* V5Ru2 [C2/m, no. 12], (100) facet, 13.9 Å slab: DFT (r2SCAN) nearest-neighbor distance averaged over all atoms 2.514 Å, z_max − z_min of the slab's atomic positions 13.06 Å, minimum distance between any two atoms 2.434 Å
* trigonal barium disilicide, (10-11) facet, 11.6 Å slab: DFT (r2SCAN) nearest-neighbor distance averaged over all atoms 2.706 Å, z_max − z_min of the slab's atomic positions 9.656 Å, minimum distance between any two atoms 2.380 Å
* ScTi3, (001) film, ~9 Å thick ({0001} of the parent hexagonal lattice), outermost Sc replaced by Sn: DFT (PBEsol) nearest-neighbor distance averaged over all atoms 2.764 Å, vertical height h between the lowest and highest atoms 7.537 Å, separation between a replacement atom and the closest atom in the rest of the thin film 2.984 Å
* SrCaO2 [P4/mmm, no. 123], (110) facet, 7.4 Å slab: hybrid DFT (HSE06) nearest-neighbor distance averaged over all atoms 2.419 Å, z_max − z_min of the slab's atomic positions 5.117 Å, minimum distance between any two atoms 2.337 Å
* RuNi8 [I4/mmm, no. 139], (101) facet, 12.7 Å slab: DFT (r2SCAN) nearest-neighbor distance averaged over all atoms 2.429 Å, z_max − z_min of the slab's atomic positions 11.48 Å, minimum distance between any two atoms 2.369 Å
* TiAl2 [Pmmn, no. 59], (010) facet, 9.4 Å slab: DFT (r2SCAN) nearest-neighbor distance averaged over all atoms 2.760 Å, z_max − z_min of the slab's atomic positions 7.609 Å, minimum distance between any two atoms 2.750 Å
* kotulskite (palladium monotelluride) [P6_3/mmc, no. 194], (10-10) facet, 7.2 Å slab: DFT (r2SCAN) nearest-neighbor distance averaged over all atoms 2.734 Å, z_max − z_min of the slab's atomic positions 5.768 Å, minimum distance between any two atoms 2.717 Å
* Ti5Ga3 [I4/mcm, no. 140], (101) facet, 11.1 Å slab: DFT (r2SCAN) (remark: doubtful) nearest-neighbor distance averaged over all atoms 2.630 Å, z_max − z_min of the slab's atomic positions 9.835 Å, minimum distance between any two atoms 2.495 Å
* Mg2Cd3Te5 [R3m, no. 160], (11-20) facet, 4.6 Å slab: DFT (r2SCAN) nearest-neighbor distance averaged over all atoms 2.742 Å, z_max − z_min of the slab's atomic positions 2.861 Å, minimum distance between any two atoms 2.718 Å
* CsAcS2 [R-3m, no. 166], (11-20) facet, 11.1 Å slab: hybrid DFT (HSE06) nearest-neighbor distance averaged over all atoms 3.052 Å, z_max − z_min of the slab's atomic positions 9.294 Å, minimum distance between any two atoms 2.841 Å
* Ta4Rh [I4/m, no. 87], (110) facet, 10.1 Å slab: DFT (r2SCAN) nearest-neighbor distance averaged over all atoms 2.727 Å, z_max − z_min of the slab's atomic positions 8.657 Å, minimum distance between any two atoms 2.624 Å
* ZrPtSSe3 [Pm], sheet, 2 layers: HSE06+D3 nearest-neighbor distance averaged over all atoms 2.487 Å, vertical height h between the lowest and highest atoms 9.341 Å, mean interlayer spacing ⟨d⟩ 6.107 Å
* V4CuTe8 [F-43m, no. 216], (001) facet, 5.4 Å slab: DFT (r2SCAN) nearest-neighbor distance averaged over all atoms 2.597 Å, z_max − z_min of the slab's atomic positions 3.260 Å, minimum distance between any two atoms 2.592 Å
* Ga2Sn2Bi [I4/mmm], (100) surface, 7.7 Å film: DFT (r2SCAN) nearest-neighbor distance averaged over all atoms 2.819 Å, z_max − z_min of the slab's atomic positions 6.815 Å, minimum distance between any two atoms 2.640 Å
* VRh [P4/mmm], (101) surface, 10.8 Å film: DFT (r2SCAN) nearest-neighbor distance averaged over all atoms 2.514 Å, z_max − z_min of the slab's atomic positions 8.858 Å, minimum distance between any two atoms 2.490 Å
* silver thiogallate [Pmn2_1, no. 31], (010) facet, 15.8 Å slab: hybrid DFT (HSE06) nearest-neighbor distance averaged over all atoms 2.294 Å, z_max − z_min of the slab's atomic positions 14.21 Å, minimum distance between any two atoms 2.157 Å
* Ba2GeO2Te2 [P2_1/m, no. 11], (010) facet, 12.8 Å slab: DFT (PBEsol) nearest-neighbor distance averaged over all atoms 2.233 Å, z_max − z_min of the slab's atomic positions 12.44 Å, minimum distance between any two atoms 1.770 Å
* NbCoTe2 [P3m1, no. 156], sheet, 3-layer slab: r²SCAN+D3(BJ) nearest-neighbor distance averaged over all atoms 2.495 Å, vertical height h between the lowest and highest atoms 17.40 Å, mean interlayer spacing ⟨d⟩ 6.864 Å
* Ni2SnSb [P-6m2, no. 187], (11-20) facet, 7.8 Å slab: DFT (r2SCAN) nearest-neighbor distance averaged over all atoms 2.507 Å, z_max − z_min of the slab's atomic positions 6.060 Å, minimum distance between any two atoms 2.470 Å
* NaLiZnO2 [C2/m, no. 12], (100) facet, 10.5 Å slab: hybrid DFT (HSE06) nearest-neighbor distance averaged over all atoms 1.979 Å, z_max − z_min of the slab's atomic positions 9.008 Å, minimum distance between any two atoms 1.895 Å
* AgMnSe2 [P-3m1, no. 164], (10-10) facet, 6.5 Å slab: DFT (r2SCAN) nearest-neighbor distance averaged over all atoms 2.613 Å, z_max − z_min of the slab's atomic positions 5.350 Å, minimum distance between any two atoms 2.542 Å
* Ta4CN3 [P-6m2, no. 187], (11-20) facet, 4.4 Å slab: DFT (r2SCAN) nearest-neighbor distance averaged over all atoms 2.096 Å, z_max − z_min of the slab's atomic positions 2.781 Å, minimum distance between any two atoms 2.043 Å
* IrAl2 [Cmcm, no. 63], (001) facet, 17.8 Å slab: DFT (r2SCAN) nearest-neighbor distance averaged over all atoms 2.481 Å, z_max − z_min of the slab's atomic positions 15.58 Å, minimum distance between any two atoms 2.386 Å
* PdAu2Sn2 [C2/c, no. 15], (001) facet, 6.6 Å slab: DFT (r2SCAN) nearest-neighbor distance averaged over all atoms 2.707 Å, z_max − z_min of the slab's atomic positions 5.871 Å, minimum distance between any two atoms 2.687 Å